Al4Ni3Mn in P4/mmm by r2SCAN+SOC → orbital magnetic moment of manganese with spins along c 0.021 μ_B, orbital contribution to the Mn magnetic moment with spins oriented along the a axis 0.013 μ_B
ReK2Cl4F2 in I4/mmm by r2SCAN+SOC → orbital magnetic moment of rhenium with spins along c -0.113 μ_B, orbital magnetic moment of chlorine with spins along c 0.015 μ_B, orbital magnetic moment of fluorine with spins along c -0.005 μ_B, orbital moment μL of Re with magnetisation parallel to [1 −1 0] -0.152 μ_B, orbital moment μL of Cl with magnetisation parallel to [1 −1 0] 0.006 μ_B, orbital moment μL of F with magnetisation parallel to [1 −1 0] 0.014 μ_B
Sr2Mn2OSe2F2 in I4/mmm by r2SCAN+SOC → orbital magnetic moment of manganese with spins along c 0.003 μ_B, orbital contribution to the Mn magnetic moment with spins oriented along the a axis 0.008 μ_B
Au2VTi5 in P-4m2 by r2SCAN+SOC → Au orbital magnetic moment (spin quantization axis along b) 0.008 μ_B
CrAgS2 in P6_3/mmc by r2SCAN+SOC → orbital magnetic moment of chromium with spins along c -0.011 μ_B, orbital contribution to the Cr magnetic moment with spins oriented along the a axis -0.019 μ_B
Pt9Mn2Sc in P4/mmm by r2SCAN+SOC → orbital magnetic moment of scandium with spins along c 0.010 μ_B, orbital magnetic moment of manganese with spins along c 0.022 μ_B, orbital contribution to the Sc magnetic moment with spins oriented along the a axis 0.011 μ_B, orbital contribution to the Mn magnetic moment with spins oriented along the a axis 0.022 μ_B
MnCaC in P4/nmm by r2SCAN+SOC → orbital magnetic moment of manganese with spins along c 0.022 μ_B, orbital contribution to the Mn magnetic moment with spins oriented along the a axis 0.011 μ_B
Al2IrCr2B2 in Cmmm by r2SCAN+SOC → Ir orbital magnetic moment (spin quantization axis along b) 0.001 μ_B, orbital magnetic moment of iridium with spins along c 0.002 μ_B
MnNbP in Pnma by r2SCAN+SOC → orbital magnetic moment of manganese with spins along c 0.033 μ_B, orbital contribution to the Mn magnetic moment with spins oriented along the a axis 0.031 μ_B
NiCo3Sc4 in P4/mmm by r2SCAN+SOC → orbital magnetic moment of scandium with spins along c -0.008 μ_B, orbital contribution to the Sc magnetic moment with spins oriented along the a axis -0.008 μ_B
La2Co4Ge3P in P4mm by r2SCAN+SOC → orbital magnetic moment of phosphorus with spins along c 0.002 μ_B, orbital contribution to the P magnetic moment with spins oriented along the a axis 0.001 μ_B
NiFeSi in P-62m by r2SCAN+SOC → orbital magnetic moment of iron with spins along c 0.048 μ_B, orbital contribution to the Fe magnetic moment with spins oriented along the a axis 0.051 μ_B
PdNi4 in Immm by r2SCAN+SOC → Pd orbital magnetic moment (spin quantization axis along b) 0.026 μ_B, orbital magnetic moment of palladium with spins along c 0.026 μ_B
Pt8Ni2Cr in C2/m by r2SCAN+SOC → Ni orbital magnetic moment (spin quantization axis along b) 0.001 μ_B, mL(Cr) with the spin axis along [0.26 0 1] 0.089 μ_B, mL(Ni) with the spin axis along [0.26 0 1] 0.015 μ_B
MgMnWO6 in P42nm by r2SCAN+SOC → orbital magnetic moment of manganese with spins along c -0.017 μ_B
Fe2MnCrN in P4/mmm by r2SCAN+SOC → orbital contribution to the Fe magnetic moment with spins oriented along the a axis 0.059 μ_B
Ni2ZrSi in P63/mmc by r2SCAN+SOC → orbital magnetic moment of zirconium with spins along c 0.002 μ_B, orbital contribution to the Zr magnetic moment with spins oriented along the a axis 0.002 μ_B
FeZnSb2 in P-3m1 by r2SCAN+SOC → orbital contribution to the Sb magnetic moment with spins oriented along the a axis -0.001 μ_B, mL(Fe) with the spin axis along [0.50 1 0.45] 0.087 μ_B, mL(Sb) with the spin axis along [0.50 1 0.45] 0.006 μ_B
Zn2CoMn in I4/mmm by r2SCAN+SOC → orbital magnetic moment of manganese with spins along c 0.018 μ_B, orbital contribution to the Mn magnetic moment with spins oriented along the a axis 0.013 μ_B
RuFeTaZr in P4mm by r2SCAN+SOC → orbital contribution to the Zr magnetic moment with spins oriented along the a axis -0.013 μ_B, orbital contribution to the Ta magnetic moment with spins oriented along the a axis -0.006 μ_B
Ni2CoSr in R-3m by r2SCAN+SOC → orbital magnetic moment of cobalt with spins along c 0.055 μ_B
Al4Co5Mn in P4/mmm by r2SCAN+SOC → orbital magnetic moment of manganese with spins along c 0.013 μ_B, orbital contribution to the Mn magnetic moment with spins oriented along the a axis 0.013 μ_B
GaFe3As in P-6m2 by r2SCAN+SOC → orbital magnetic moment of gallium with spins along c -0.005 μ_B, orbital magnetic moment of arsenic with spins along c 0.007 μ_B, orbital contribution to the Ga magnetic moment with spins oriented along the a axis -0.003 μ_B
Pd5Rh2Fe4 in C2/m by r2SCAN+SOC → Rh orbital magnetic moment (spin quantization axis along b) 0.063 μ_B, mL(Rh) with the spin axis along [0.58 0 1] 0.067 μ_B
Al3Mn4Cr in P4/mmm by r2SCAN+SOC → orbital magnetic moment of chromium with spins along c -0.014 μ_B, orbital contribution to the Cr magnetic moment with spins oriented along the a axis -0.014 μ_B
Zn3MnSc2 in P6_3/mmc by r2SCAN+SOC → orbital magnetic moment of manganese with spins along c 0.010 μ_B, orbital contribution to the Mn magnetic moment with spins oriented along the a axis 0.007 μ_B
IrCrV14 in Cmmm by r2SCAN+SOC → orbital magnetic moment of chromium with spins along c 0.005 μ_B, orbital magnetic moment of iridium with spins along c 0.019 μ_B, Cr orbital magnetic moment (spin quantization axis along b) 0.002 μ_B, Ir orbital magnetic moment (spin quantization axis along b) 0.018 μ_B
Ir7CoFe4 in P-3m1 by r2SCAN+SOC → orbital contribution to the Co magnetic moment with spins oriented along the a axis 0.056 μ_B
ZnCo6La12 in Im-3 by r2SCAN+SOC → orbital magnetic moment of lanthanum with spins along c -0.011 μ_B, orbital contribution to the La magnetic moment with spins oriented along the a axis -0.006 μ_B
Zn2Pt9Rh in P4/mmm by r2SCAN+SOC → orbital magnetic moment of rhodium with spins along c -0.002 μ_B, orbital contribution to the Rh magnetic moment with spins oriented along the a axis 0.024 μ_B
Rh6CrMg in P4/mmm by r2SCAN+SOC → orbital magnetic moment of chromium with spins along c 0.020 μ_B, orbital contribution to the Cr magnetic moment with spins oriented along the a axis 0.015 μ_B
CoPt5Cu4 in P4/mmm by r2SCAN+SOC → orbital magnetic moment of cobalt with spins along c 0.081 μ_B, orbital contribution to the Co magnetic moment with spins oriented along the a axis 0.040 μ_B